First-principles data

formula & symmetry & system & method & remark & result \\
\hline
loss of one H atom from adsorbed SiHOH to the Ru(10$\bar{1}$1) surface, leaving SiOH* and H* & - & - & RPBE//rev-vdW-DF2 & not checked against measurements & reaction energy (each species adsorbed separately) -0.82 eV \\
amorphous InGaZnO4 & - & O atom (bonded to 2 Ga and 1 Zn; 3.28 Å from the defect) at an O vacancy holding one H (charge +1; as H on metal; the missing O was bonded to 1 In, 1 Ga and 1 Zn; nearest metals Zn at 2.0 Å, Ga at 2.0 Å, In at 2.5 Å, Ga at 2.7 Å and Ga at 3.1 Å) & r2SCAN & such values missed their lab check; a learned potential made the glass & quadrupole coupling C_Q of ¹⁷O 6.13 MHz; field-gradient asymmetry η 0.21 \\
reaction Mo((CH3)3CN)2(N(CH3)2)2* → Mo((CH3)3CN)(N(CH3)2)2* + (CH3)3CN* on Mo(110) precovered with 4.6 NH per nm² & - & A = 1.75 nm² & rev-vdW-DF2 & this method missed its lab check on clean surfaces' barriers & activation barrier from the adsorbed reactant 0.64 eV; energy of the transition state relative to the gas-phase reactant -2.87 eV; energy of the transition state less that on the clean surface, both relative to the gas 1.35 eV \\
the gas-phase dissociative ionization e⁻ + ZnCl(OEt) → ZnCl + OEt⁺ (rearranged) + 2 e⁻ & - & - & PBE0-D3(BJ)//ωB97X-D3(BJ) & not checked against measurements & thermochemical threshold energy at 0 K 9.69 eV \\
gaseous AsOBr2 & - & name: dibromooxoarsenic & ωB97M-V//ωB97X-D3(BJ) & spin-contaminated & change in the cation's energy on relaxing from the neutral's geometry (the cation is rearranged) -1.30 eV \\
Zr2Ni2Sn & P42/mnm & r2SCAN structure & HSE06 + Boltzmann transport with a constant relaxation time & the same calculation in r2SCAN missed its lab check on Hall coefficients for a constant mean free path; the mean Hall coefficient's sign depends on the scattering that is assumed & ordinary weak-field Hall coefficient at 295 K (negative if electron-like) (field along a) 7.09 ×10⁻¹⁰ m³/C; ordinary weak-field Hall coefficient at 295 K (negative if electron-like) (field along c) 18.7 ×10⁻¹⁰ m³/C; ordinary weak-field Hall coefficient at 295 K (negative if electron-like) (averaged over directions) 11.0 ×10⁻¹⁰ m³/C \\
gaseous RhOCl & - & name: chlorooxorhodium & binary-encounter-Bethe (BEB) theory on Hartree-Fock orbitals with an ωB97M-V threshold & not checked against measurements; its ionization threshold is unsure; Hartree-Fock's electronic state may differ from DFT's & total electron-impact ionization cross section at 12 eV 0.356 Å²; total electron-impact ionization cross section at 15 eV 1.34 Å²; total electron-impact ionization cross section at 20 eV 3.33 Å²; total electron-impact ionization cross section at 30 eV 6.10 Å²; total electron-impact ionization cross section at 50 eV 8.50 Å²; total electron-impact ionization cross section at 70 eV 9.13 Å² \\
antimony-doped Si$_3$Ge (P-4m2) containing 2.5×10²⁰ cm⁻³ of substitutional Sb_Ge (2.08% of that sublattice) & - & ordered alloy phase, periodic dopants in the neutral charge state, undoped r2SCAN lattice vectors, spin-orbit effects omitted & LAK on r2SCAN geometries & not checked against measurements & energy of the conduction valley at 0.33 of the way from Γ to Z relative to the band edge (undoped host) 0.156 eV; change on doping in the energy of the conduction valley at 0.33 of the way from Γ to Z relative to the band edge 0.022 eV \\
HexSH adsorbed on bare W(110) & - & coverage 0.88 per nm², reacted: split into C6H13S (on W) and H (on W), 1 S-H bond opened & r2SCAN+rVV10 & this method missed its lab check; other products may be lower & reactive adsorption energy from the gas (negative if exothermic) -4.10 eV \\
added Cu atom in borophosphosilicate glass, 3 B + 2 P per 14 Si & - & net charge 0, mean of the cells & r2SCAN+rVV10 on r2SCAN geometries & not checked against measurements; the glass is a bond-switching model; charge or spin leaves the guest in some cells & barrier to migrate 10 Å from its lowest site 1.11 eV \\
AlN(10$\bar{1}$0) slab with each top Al terminated by a single NH$_2$ and each top N by a single H & - & surface N atom (bonded to 2 H and Al, and to Al of the adsorbate; donating 2 H bonds to N; level with the adsorbate-free surface's top heavy atom) beside the adsorbed product of the step N-H* + AlCl3 → N-AlCl2* + HCl, adsorbate coverage of 1.08 per nm² & PBEsol ΔSCF on r2SCAN+rVV10 geometries & its lab check passed, but had no case like this; the product may have lower forms & core-level N 1s binding energy (from the vacuum level of the adsorbate-free surface, calibrated to one measured line) 402.79 eV; core-level N 1s binding-energy shift (relative to the substrate's own line) 1.85 eV \\
amorphous Al2O3 between TaN(001) electrodes & - & N atom (bonded to 6 Ta at 2.20 to 2.27 Å; 4.4 Å into the electrode from the electrode's outer plane) in a stack & r2SCAN ΔSCF & atoms' shifts narrowly missed their lab check; one small model of the interface; the stack has a lower, rebuilt form & core-level N 1s binding energy (from the Fermi level, calibrated to one measured line) 398.01 eV; core-level N 1s binding-energy shift (relative to the mean line inside the electrode) 0.01 eV \\
hydroxylated monoclinic HfO$_2$ ($\bar{1}$11) facet with 2.3 terminal OH and 2.3 μ-OH groups per nm² & - & Br atom (in Br2Hf; bonded to Hf, and to Hf of the surface; accepting an H bond from O) of the adsorbed product of the step O-H* + O-HfBr3* → (O)2HfBr2* + HBr (earlier: HfBr4 binds at O-H and loses Br as HBr), adsorbate coverage of 0.76 per nm² & r2SCAN on r2SCAN+rVV10 geometries & the product may have lower forms & Bader charge of Br (ground state) -0.67 e; Bader charge of Br (with the core hole, counting its charge) 0.06 e; adsorbate's gain of Bader electrons with the core hole (which overstates the charge transfer) 0.24 \\
the gas-phase dissociative electron attachment e⁻ + ZrEtCl3 → ZrEtCl2⁻ (rearranged) + Cl & - & - & r2SCAN-D4//ωB97X-D3(BJ) & not checked against measurements; a ground state's spin is unsure & thermochemical threshold energy at 0 K 4.19 eV \\
CH$_2$F$_2$ on bare C54-phase TiSi$_2$(001) & - & molecular adsorbate, areal density 0.64 nm⁻² & r2SCAN+rVV10 & the thin slab distorts; the surface is metastable, as it has a lower form & net Bader charge on the adsorbate -0.04 e; work function change on adsorption -0.16 eV \\
GaAs (F-43m) with Si on 6.25% of the Ga sites (1.4×10²¹ cm⁻³) & - & periodic array of neutral dopants, at the undoped r2SCAN lattice, no spin-orbit coupling & HSE06 on r2SCAN geometries & this method missed its lab check; the sampled k-points may miss some valleys & Fermi level above the valence band edge 2.061 eV; rise of the absorption edge 0.818 eV; optical effective mass of the electrons 0.235 m_e; unscreened plasma energy 2.84 eV \\